Calculated properties

formula; system; method; remark; areal density of contacts from the film's Al to the electrode's Ru [per nm²]; shortest length of contacts from the film's Al to the electrode's Ru [Å]; mean length of contacts from the film's Al to the electrode's Ru [Å]; areal density of contacts from the film's Sc to the electrode's Ru [per nm²]; shortest length of contacts from the film's Sc to the electrode's Ru [Å]; mean length of contacts from the film's Sc to the electrode's Ru [Å]
a shorted capacitor of wurtzite Al0.67Sc0.33N (0001) on Al(111) and under Ru(0001); 8 cation planes thick, ordered alloy with zigzag chains of the rarer cation, fcc Al and hcp Ru strained to fit the film, abrupt single-domain model, polarized toward the top interface, at the interface that the polarization points toward; r2SCAN+rVV10; "not checked against measurements; an electrode reconstructed"; 15.7; 2.60; 2.86; 14.5; 2.76; 3.23